First-principles data

Calculations on Zr on Ga's site in zinc-blende GaP [F-43m] (charge -1, spin 1, about Td symmetry, nucleus: P with 4 Ga at 2.35 to 2.36 Å, 9.74 Å from the atom with the most spin, mean of 12 alike) with PBEsol on HSE06 geometries (remark: a mean over unlike nuclei or directions; the isotropic part lacks core polarization; in a test radical the isotropic part was over 25% off the all-electron value) yield an isotropic component of the phosphorus-31 hyperfine tensor of 3.21 MHz and a ³¹P dipolar HFC A_dip (A∥ = A_iso + 2A_dip) of 0.15 MHz.